Crystal & Case & Theory & Remark & Oxygen-17 quadrupolar coupling C_Q [MHz] \\
\hline
amorphous InGaZnO4 & O atom (bonded to 2 In and 2 Ga at 2.04 to 2.20 Å), defect-free, quenched sample 6 & HSE06 on r2SCAN geometries & such values missed their lab check; a learned potential made the glass & 2.77 \\